Calculations on Co4IrTi (space group F-43m) with r²SCAN (remark: doubtful) yield a N(E) within ~0.2 eV of E_F of 0.815 states/eV per atom, a spin polarization near E_F of -33.45 % and a largest single-site spin moment (m_max) of 1.888 μB.